DFT results

| crystal | space group | case | method | calculated smallest direct gap [eV] |
|---|---|---|---|---|
| B3N2P | I-4m2, #119 | under biaxial strain of -1% in the (100) plane | AM05 | 1.291 |
| RuSe2 | Pa-3, #205 | - | HSE03 | 1.033 |